DFT results

Task: estimate the r²SCAN result for ZrAu2Zn (Fm-3m).
Answer: real relative permittivity (n² − k²) at 633 nm 0.35 and imaginary part of the relative permittivity at 633 nm 14